{"compound": "InBP2", "space_group": "P3m1, no. 156", "method": "PET-OMAD-S (machine-learned potential)", "E_form [eV/atom]": 0.1}
{"compound": "L12 LaPd3", "system": "under biaxial strain of -2.4% in the (001) plane", "method": "GGA-PBEsol", "remark": "without LO-TO splitting", "top zone-centre optical mode [cm⁻¹]": 172}
{"compound": "TiSi2C3", "space_group": "I-4m2", "method": "DFT-LDA", "remark": "doubtful", "electron effective mass m* [m_e]": 3.01}
{"compound": "ordered Sc0.5Ga0.5N", "space_group": "P3m1, no. 156", "system": "under biaxial strain of +2% in the (0001) plane", "method": "r2SCAN meta-GGA", "directionally averaged hole effective mass (harmonic mean) [m_e]": 1.162, "E_strain [meV/atom]": 7.380, "mean in-plane stress (negative in compression) [GPa]": 4.390}
{"compound": "AgZn", "space_group": "Fd-3m", "system": "on the lattice of LiZn", "method": "r2SCAN meta-GGA", "average distance from each atom to its closest neighbor [Å]": 2.635, "average distance from the Ag site to its 8 nearest neighbors [Å]": 2.635}
{"compound": "tetragonal calcium disilicide", "method": "r2SCAN meta-GGA", "D(E) averaged from about 0.2 eV below to about 0.2 eV above E_F [states/eV per atom]": 0.239}
{"compound": "InAlN2", "space_group": "P3m1", "method": "GGA-PBE", "remark": "doubtful: it includes the strain energy of another functional's geometry", "E_form [eV/atom]": -0.5}
{"compound": "GaBPSb", "space_group": "P3m1, no. 156", "method": "AM05", "directionally averaged hole effective mass (harmonic mean) [m_e]": 0.233}